Calculated properties

Formula; Case; Theory; Net moment [μB per atom]
rutile nickel difluoride; ε_biax = -2.4% in the (001) plane; PBEsol; 0.00